{"formula": "Ru(C2H5)Cp(CO)2 adsorbed on Ru(10-15)", "xc": "RPBE//rev-vdW-DF2", "remark": "the same calculation in rev-vdW-DF2 missed its lab check", "adsorption energy (negative if bound) [eV]": -0.69, "formation energy (against Ru(s), CH4(g), H2O(g) and H2(g)) [eV]": 11.42}
{"formula": "NH-precovered Ir(111) (5.8 NH per nm²) with adsorbed NH3", "case": "1.03 nm² cell", "xc": "optB88-vdW//rev-vdW-DF2", "remark": "the same calculation in rev-vdW-DF2 missed its lab check on clean surfaces", "adsorption energy (negative if bound) [eV]": -0.62, "change in adsorption energy from the clean surface (positive if weaker) [eV]": 0.66}
{"formula": "SiH4 adsorbed on bare bixbyite-structured Y2O3(111)", "case": "coverage 0.52 per nm², intact", "xc": "r2SCAN+rVV10", "remark": "not checked against measurements", "adsorption energy (negative if bound) [eV]": -0.82}
{"formula": "trisilylamine adsorbed on Mo(110), with half a layer of O in threefold hollows (2×1)", "case": "coverage 0.89 per nm², intact", "xc": "rev-vdW-DF2", "remark": "not checked against measurements; at best metastable, as a reacted form is lower in r2SCAN+rVV10", "adsorption energy (negative if bound) [eV]": -0.91}
{"formula": "acetic acid adsorbed on GaN(0001), with OH on three in four of the top Ga atoms and H2O on the rest", "case": "coverage 0.95 per nm², intact", "xc": "rev-vdW-DF2//r2SCAN+rVV10", "remark": "not checked against measurements; the slab has an unscreened polarization field; the surface is metastable, as it has a lower form", "adsorption energy (negative if bound) [eV]": -0.77}
{"formula": "H2O adsorbed on a free monolayer of MoS2, with one top S in 16 missing", "case": "coverage 0.72 per nm², intact", "xc": "RPA+rSE@PBEsol//r2SCAN+rVV10", "remark": "not checked against measurements", "adsorption energy (negative if bound) [eV]": -0.19}
{"formula": "BuOH adsorbed on W(110), with half a layer of O in threefold hollows (2×1)", "case": "coverage 0.88 per nm², intact", "xc": "rev-vdW-DF2", "remark": "not checked against measurements", "adsorption energy (negative if bound) [eV]": -1.04}
{"formula": "NH3 adsorbed on bare bixbyite In2O3(111)", "case": "coverage 0.56 per nm², intact", "xc": "RPA@PBEsol//r2SCAN+rVV10", "adsorption energy (negative if bound) [eV]": -0.96}
{"formula": "MoF6 on bare beta-Ga2O3(010)", "case": "coverage 0.73 per nm², intact", "xc": "HSE06-D3//r2SCAN+rVV10", "remark": "not checked against measurements; partly dissociated, with a bond stretched by over 18%; the surface is metastable, as it has a lower form; at best metastable, as a reacted form is lower in r2SCAN+rVV10; a bond of the surface opens", "adsorption energy (negative if bound) [eV]": -2.97}
{"formula": "AlCl3 on hydroxylated α-Al2O3(0001) with 15.3 bridging OH per nm²", "case": "coverage 0.73 per nm², intact", "xc": "RPA@PBEsol//r2SCAN+rVV10", "remark": "not checked against measurements; counts from the monomer, though the vapour can be largely dimers", "adsorption energy (negative if bound) [eV]": -2.24}
{"formula": "Si2H6 adsorbed on Si(100)-(2×1), with one F on each dimer atom", "case": "coverage 0.85 per nm², intact", "xc": "RPBE-D3//r2SCAN+rVV10", "remark": "not checked against measurements; at best metastable, as a reacted form is lower in r2SCAN+rVV10", "adsorption energy (negative if bound) [eV]": -0.20}
{"formula": "Si-terminated hexagonal MoSi2(10-11) with adsorbed MoBr4", "xc": "RPBE//rev-vdW-DF2", "remark": "the same calculation in rev-vdW-DF2 missed its lab check; the surface itself rearranges", "adsorption energy (negative if bound) [eV]": -1.31, "formation energy (against Mo(s), HBr(g) and H2(g)) [eV]": -2.35}
{"formula": "BCl3 adsorbed on Si0.5Ge0.5(100)-(2×1), with one Cl on each dimer atom", "case": "coverage 0.82 per nm², intact", "xc": "rev-vdW-DF2//r2SCAN+rVV10", "remark": "not checked against measurements; one random arrangement of the alloy", "adsorption energy (negative if bound) [eV]": -0.23}
{"formula": "WOF4 on tetragonal WSi2(112) with Si termination", "xc": "rev-vdW-DF2", "remark": "this method missed its lab check", "adsorption energy (negative if bound) [eV]": -0.56, "formation energy (against W(s), HF(g), H2O(g) and H2(g)) [eV]": -2.64}
{"formula": "chd adsorbed on Si-terminated C54-TiSi2(111)", "case": "chd: 1,3-cyclohexadiene", "xc": "rev-vdW-DF2", "remark": "this method missed its lab check", "adsorption energy (negative if bound) [eV]": -0.86, "formation energy (against CH4(g) and H2(g)) [eV]": 5.69}
{"formula": "TaI5 on clean Cu(111)", "case": "coverage 1.14 per nm², intact", "xc": "rev-vdW-DF2", "remark": "the same calculation in r2SCAN+rVV10 missed its lab check", "adsorption energy (negative if bound) [eV]": -3.23}
{"formula": "atomic F adsorbed on Al-terminated RuAl(100) precovered with 16.7 F per nm²", "case": "1.07 nm² cell", "xc": "r2SCAN+rVV10//rev-vdW-DF2", "remark": "the same calculation in rev-vdW-DF2 missed its lab check on clean surfaces; the surface itself rearranges; the search may have missed a lower arrangement of the layer", "adsorption energy (negative if bound) [eV]": -4.65, "change in adsorption energy from the clean surface (positive if weaker) [eV]": 1.07}
{"formula": "MeOH adsorbed on a free monolayer of WS2", "case": "coverage 0.72 per nm², intact", "xc": "HSE06-D3//r2SCAN+rVV10", "remark": "not checked against measurements", "adsorption energy (negative if bound) [eV]": -0.28}
{"formula": "ZnMe2 adsorbed on bare NiSi(010), in the setting Pnma, whose b is the shortest axis", "case": "coverage 0.89 per nm², intact", "xc": "r2SCAN+rVV10", "remark": "not checked against measurements; the thin slab distorts; the surface is metastable, as it has a lower form; at best metastable, as a reacted form is lower in r2SCAN+rVV10", "adsorption energy (negative if bound) [eV]": -1.04}
{"formula": "N2H4 adsorbed at the bare (100) facet of MgO", "case": "coverage 0.71 per nm², intact", "xc": "r2SCAN+rVV10", "adsorption energy (negative if bound) [eV]": -0.93}
{"formula": "NH-precovered Rh(111) (4.0 NH per nm²) with adsorbed RhCl(CO)2", "case": "1.01 nm² cell", "xc": "rev-vdW-DF2", "remark": "this method missed its lab check on clean surfaces", "adsorption energy (negative if bound) [eV]": -3.44, "change in adsorption energy from the clean surface (positive if weaker) [eV]": 0.13}
{"formula": "HF adsorbed on hydroxylated wurtzite ZnO(10-10), with 3.0 terminal OH, 3.0 bridging OH and 3.0 H2O per nm²", "case": "coverage 0.75 per nm², intact", "xc": "RPA@PBEsol//r2SCAN+rVV10", "remark": "not checked against measurements; at best metastable, as a reacted form is lower in r2SCAN+rVV10", "adsorption energy (negative if bound) [eV]": -0.63}
{"formula": "MoI3/Mo5Si3(110) (Si-terminated)", "xc": "RPBE//rev-vdW-DF2", "remark": "the same calculation in rev-vdW-DF2 missed its lab check", "adsorption energy (negative if bound) [eV]": -3.92, "formation energy (against Mo(s), HI(g) and H2(g)) [eV]": -3.58}
{"formula": "Al/Ir-terminated IrAl(110) with adsorbed Al(CH3)Cl2", "xc": "RPBE//rev-vdW-DF2", "remark": "the same calculation in rev-vdW-DF2 missed its lab check", "adsorption energy (negative if bound) [eV]": -0.93, "formation energy (against Al(s), CH4(g), HCl(g) and H2(g)) [eV]": -2.35}
{"formula": "O2 on alpha-cristobalite SiO2(101) bearing 4.9 surface F per nm²", "case": "coverage 0.61 per nm², intact", "xc": "rev-vdW-DF2//r2SCAN+rVV10", "remark": "not checked against measurements", "adsorption energy (negative if bound) [eV]": -0.10}
{"formula": "Rh(acac)(CO)2 adsorbed on Si-terminated MnP-type RhSi(011) (axes b < a < c)", "case": "acac: acetylacetonate", "xc": "optB88-vdW//rev-vdW-DF2", "remark": "the same calculation in rev-vdW-DF2 missed its lab check", "adsorption energy (negative if bound) [eV]": -2.93, "formation energy (against Rh(s), CH4(g), H2O(g) and H2(g)) [eV]": 6.42}
{"formula": "AlMe3 adsorbed on hydroxylated monoclinic HfO2(001), with 7.6 bridging OH per nm²", "case": "coverage 0.95 per nm², intact", "xc": "RPA+rSE@PBEsol//r2SCAN+rVV10", "remark": "not checked against measurements; counts from the monomer, though the vapour can be largely dimers", "adsorption energy (negative if bound) [eV]": -1.72}
{"formula": "WF6 adsorbed on amorphous Si3N4 with 4.3 NH2 and 4.3 NH per nm²", "case": "coverage 0.86 per nm², intact", "xc": "HSE06-D3//r2SCAN+rVV10", "remark": "not checked against measurements; partly dissociated, with a bond stretched by over 18%; one small patch, and a learned potential made the glass; the surface is metastable, as it has a lower form", "adsorption energy (negative if bound) [eV]": -1.27}
{"formula": "hexafluorobutadiene adsorbed on a free monolayer of WSe2", "case": "coverage 0.66 per nm², intact", "xc": "HSE06-D3//r2SCAN+rVV10", "remark": "not checked against measurements", "adsorption energy (negative if bound) [eV]": -0.48}
{"formula": "Al(acac)(CH3)2 adsorbed on Al-terminated θ-CuAl2(001)", "case": "acac: acetylacetonate", "xc": "optB88-vdW//rev-vdW-DF2", "remark": "the same calculation in rev-vdW-DF2 missed its lab check", "adsorption energy (negative if bound) [eV]": -2.14, "formation energy (against Al(s), CH4(g), H2O(g) and H2(g)) [eV]": 2.17}
{"formula": "AlCl3 adsorbate on a clean amorphous InGaZnO4 substrate", "case": "coverage 0.86 per nm², intact", "xc": "r2SCAN+rVV10", "remark": "not checked against measurements; one small patch, and a learned potential made the glass; counts from the monomer, though the vapour can be largely dimers", "adsorption energy (negative if bound) [eV]": -3.91}
{"formula": "methanol adsorbed on clean RuO2(110)", "case": "coverage 0.85 per nm², intact", "xc": "RPBE", "remark": "the same calculation in r2SCAN+rVV10 missed its lab check; the slab's magnetism is unchecked", "adsorption energy (negative if bound) [eV]": -0.77}